detailed balance with unit sticking on r²SCAN+rVV10//rev-vdW-DF2 predicts that MoOCl3/Mo3Si(110) (Si-terminated) (remark: the same calculation in rev-vdW-DF2 missed its lab check on binding energies) has a log10 of the desorption rate constant in s⁻¹ (200 °C) of -13.9, a log10 of the desorption rate constant in s⁻¹ (300 °C) of -8.0 and a log10 of the desorption rate constant in s⁻¹ (400 °C) of -4.0.

HSE06 gives calcium replacing carbon (Ca_{C}) in 4H-carborundum (2b site, CN = 4 (Si), d_avg = 1.88 Å) (remark: a further charge may be stable) a highest stable charge of 4 e.

r²SCAN+rVV10 gives the reaction Si-C + H2O → Si-OH + H-C of one molecule with one Si-C bond in hydrogenated amorphous silicon carbide (SiC:H) with 42% H (modelled as Si40C44H60) (at one 1.88 Å bond picked as typical, with the attacked Si bonded to 4 C, and the leaving C to 2 H and 2 Si at angles of 107°, 108° and 111° to the bond, at the transition state) (remark: the glass is a bond-switching model) a Bader charge of the attacked Si of 2.74 e, a Bader charge of the leaving C of -1.26 e, a Bader charge of the molecule's O of -1.31 e and a Bader charge of the transferred H of 0.40 e.

PBEsol predicts that wurtzite Zn0.67Mg0.33O with Sn on 2.08% of the cation sites and compensating vacancies on 2.08% of the cation sites (stress-free, one quasi-random Zn30Mg16SnO48 cell, single domain) (remark: not checked against measurements; linear only in small strains; functionals disagree widely) has a piezoelectric constant e33 of 1.98 C/m².

LAK + Boltzmann transport with a constant relaxation time predicts that ScFeB4 (No. 55) (r2SCAN-relaxed structure, c < a < b) (remark: the same calculation in r2SCAN missed its lab check on Hall coefficients for a constant mean free path; a component's sign depends on the scattering that is assumed) has an ordinary weak-field Hall coefficient at 295 K (negative if electron-like) (field along a) of -1.75 ×10⁻¹⁰ m³/C, an ordinary weak-field Hall coefficient at 295 K (negative if electron-like) (field along b) of 0.023 ×10⁻¹⁰ m³/C, an ordinary weak-field Hall coefficient at 295 K (negative if electron-like) (field along c) of -14.3 ×10⁻¹⁰ m³/C and an ordinary weak-field Hall coefficient at 295 K (negative if electron-like) (averaged over directions) of -5.35 ×10⁻¹⁰ m³/C.

r²SCAN molecular dynamics gives one impact of a neutral 14.3 eV Xe atom on bare Pt(111) surface (incident angle 45° (0° = normal), undeflected path 1.59 Å from one Pt and 1.69 Å from a second, both in the top layer, sample at 0 K, depths referenced to the topmost host atom, negative outward) (remark: one trajectory, not a mean) a depth of the projectile (at 83.9 fs) of -1.71 Å, a depth of the projectile (at 91.2 fs) of -1.62 Å, a depth of the projectile (at 130.7 fs) of -1.81 Å, a depth of the projectile (at 168.8 fs) of -2.53 Å, a depth of the projectile (at 224.5 fs) of -3.71 Å and a depth of the projectile (at 261.6 fs) of -4.50 Å.

r²SCAN+rVV10 predicts that the etch step (*Ge)2(*GeH)GeH + NH3(g) → (*Ge)(*GeH)GeH(NH2) + *GeH (NH3 breaking the Ge-Ge back bond) on Ge(100)-(2×1):H with one H per dimer atom (in-plane cell area of 1.28 nm²) has a change in the cell's outward dipole (at the transition state, from the surface before the step) of 0.29 e Å, a Hirshfeld charge of the reacting N atom (at the transition state) of -0.21 e, a Hirshfeld charge of the reacting H atom (at the transition state) of -0.01 e and a change in the cell's outward dipole (with the products adsorbed, from the surface before the step) of 0.06 e Å.

LDA predicts that cerium-doped Hf0.5Zr0.5O2 in the polar Pca2_1 phase, Ce on 25% of cation sites (zero pressure, one Hf12Zr12Ce8O64 SQS) has a lattice constant a of 5.247 Å, a lattice constant b of 5.113 Å and a lattice constant c of 5.133 Å.

r2SCAN predicts that the boron-phosphorus pair (B_{Si}–P_{Si}) in sinoite (disilicon dinitride oxide) (q = 0) has a Bader charge of Si (mean over 2 atoms 3.4 Å from the defect's centre) of 3.13 e, a Bader charge of Si (mean over 2 atoms 3.7 Å from the defect's centre) of 3.12 e, a Bader charge of Si (mean over 2 atoms 3.8 Å from the defect's centre) of 3.12 e, a Bader charge of N (one atom 3.9 Å from the defect's centre) of -2.31 e and a Bader charge of Si (one atom 4.1 Å from the defect's centre) of 3.12 e.

r²SCAN+rVV10 predicts that the reaction OH(surface) + HF(g) → F(surface) + H2O(g) on Si(100)-(2×1), with one OH and one H on each dimer, and every OH on the same side of the row, after replacing 3.4 OH per nm² by F (1.18 nm² cell) (remark: this method missed its lab check on metals) has a mean reaction energy (from zero up to this coverage) of -0.36 eV and a mean reaction energy (from 2.5 per nm² up to this coverage) of -0.38 eV.

r2SCAN predicts that an O atom (bonded to 1 In and 2 Ga; 3.09 Å from the defect) at interstitial H (charge +1; as a hydroxyl; nearest metals In at 2.6 Å, Zn at 2.7 Å, Zn at 2.7 Å, Zn at 2.7 Å and Ga at 3.3 Å) in amorphous InGaZnO4 of low density (5.24 g/cm³) (remark: not checked against measurements; a learned potential made the glass; without the cell's charged background, about 0.2 eV higher per unit of positive charge; with the core hole its sign may differ) has an initial-state O 1s binding-energy shift (relative to its element's mean in the defect-free film) of 0.47 eV and an initial-state O 1s binding-energy shift (relative to the same atom without the defect) of 0.23 eV.

PBEsol + Boltzmann transport with a constant mean free path predicts that ZrOsGe (No. 189) (DFT-r2SCAN optimised crystal structure) (remark: the same calculation in r2SCAN missed its lab check; so anisotropic that a polycrystal's value can lie far from the mean) has an apparent carrier density from the size of the mean Hall coefficient at 295 K of 0.911 ×10²² cm⁻³ and a Hall mobility at 295 K per nm of mean free path of 4.41 cm²/(V s).